DFT results

formula & symmetry & theory & result \\
\hline
V5W4Mn & P4/mmm, No. 123 & DFT-r2SCAN & main component V_zz of the EFG tensor at Mn -2.72 ×10²¹ V/m²; (V_xx − V_yy)/V_zz at the Mn site 0.00; magnitude of the Mn quadrupole coupling constant 21.7 MHz; max. NQR freq. (Mn) 6.52 MHz \\
C5H11NO5S & P-1 & r2SCAN+rVV10 & m_e* (DOS) 2.5 mₑ; conduction band effective density of states N_c at room temperature 9.7e+19 per cm³; energy distance from the lowest conduction band to the next 0.35 eV; hole effective mass 3.9 mₑ; density-of-states mass m_d* for holes 4.6 mₑ; effective DOS N_v (T = 300 K) 2.5e+20 per cm³ \\
Ba2CrNpS6 & C2/m, No. 12 & DFT-r2SCAN & CBM effective mass 1.30 mₑ \\
Co2Ni3 & I4/mmm, No. 139 & DFT-r2SCAN & bare Drude plasma energy 7.05 eV; minimum unscreened ħω_p over polarizations 6.57 eV; lowest plasmon energy 11.68 eV; localized surface plasmon resonance quality factor −ε_1/ε_2 at 633 nm 0.40; solar absorptance α_s (opaque) 28 %; visible light transmission (VLT) through a 10 nm film 18 % \\
CsInS2 & C2/c, No. 15 & r2SCAN+rVV10 & electron effective mass at 4° from c* 0.40 mₑ; electron mass transverse to that direction 0.30 mₑ \\
K4Rh3IrS8 & R-3m & DFT-HSE06 & computed energy gap 2.06 eV \\
YTa3Se6 & P6322, No. 182 & DFT-r2SCAN & Y 4d PDOS per atom integrated over occupied states 1.8; Ta 5d PDOS per atom integrated over occupied states 4.1; DOS-weighted average of E − E_VBM over occupied Ta 5d states -3.19 eV; Se 4p PDOS per atom integrated over occupied states 4.4; DOS-weighted average of E − E_VBM over occupied Se 4p states -4.34 eV \\
Fe2Ni & Immm & DFT-r2SCAN & site-resolved magnetic moment (Fe) 2.97 μB; site-resolved magnetic moment (Ni) 0.88 μB \\
Ba2CaPd4In3 & P-4m2, No. 115 & DFT-r2SCAN & main component V_zz of the EFG tensor at Ba -4.49 ×10²¹ V/m²; (V_xx − V_yy)/V_zz at the Ba site 0.51; magnitude of the Ba quadrupole coupling constant 25.6 MHz; max. NQR freq. (Ba) 13.4 MHz; main component V_zz of the EFG tensor at Ca 3.37 ×10²¹ V/m²; (V_xx − V_yy)/V_zz at the Ca site 0.00 \\
K3Li2RhF9 & P-3m1 & DFT-r2SCAN & hole effective mass in the ab plane 12 mₑ \\
TiNF & P4/nmm, No. 129 & DFT-r2SCAN & CBM effective mass 0.39 mₑ \\
Ti3Rh5 & Pbam, No. 55 & DFT-r2SCAN & stiffness coefficient c11 352 GPa; stiffness coefficient c12 147 GPa; stiffness coefficient c13 181 GPa; stiffness coefficient c22 338 GPa; stiffness coefficient c23 197 GPa; stiffness coefficient c33 285 GPa \\
Hf2ZrIr3 & Cmmm, No. 65 & DFT-r2SCAN & Hf 5d PDOS per atom integrated over occupied states 2.9; Hf 5d-band center vs. E_F (occupied states) -3.65 eV; Zr 4d PDOS per atom integrated over occupied states 2.9; Zr 4d-band center vs. E_F (occupied states) -3.23 eV; Ir 5d PDOS per atom integrated over occupied states 8.0; Ir 5d-band center vs. E_F (occupied states) -3.51 eV \\
ScRhAu2 & P4/mmm, No. 123 & DFT-r2SCAN & C_abs/V of a small sphere in water (400–700 nm) 9.0 μm²/μm³; C_abs/V of a small sphere in water (700–1350 nm) 1.7 μm²/μm³ \\
Sr2Pt6GeAs & C2/m, No. 12 & DFT-r2SCAN & perceptual lightness L* 78; a* coordinate in CIELAB color space 0.00; CIELAB yellow-blue coordinate b* 1; chroma C* 1 \\
Y2AgAuO4 & P-6m2, No. 187 & DFT-r2SCAN & r²SCAN bandgap excluding SOC 2.66 eV \\